PdIr2Ge (Cm)
functional: DFT-r2SCAN
formation energy: -0.12 eV per atom

MoYSe3 (C2/m)
functional: r2SCAN+rVV10
formation energy: -1.26 eV per atom

NiZn2Al (Amm2), no spin
functional: DFT-r2SCAN
formation energy: -0.28 eV per atom

NaLi6La4V8O24 (Pmm2)
functional: DFT-r2SCAN
net magnetic moment: 0.00 μB per atom